Task: estimate the r2SCAN+rVV10 result for Mo on the Al site (site 1 of 3) in ZrGa2-type Al₂Ti (substitution level 1/24).
Answer: DOS within ~0.4 eV of EF 0.484 states/eV per atom

Task: estimate the DFT (r2SCAN) result for the (100) surface of Co₂Ge (Pnma, #62) (thickness t = 4.9 Å).
Answer: mean distance to the closest neighbouring atom 2.358 Å, geometric slab thickness excluding atomic radii 4.036 Å and minimum nearest-neighbour distance 2.332 Å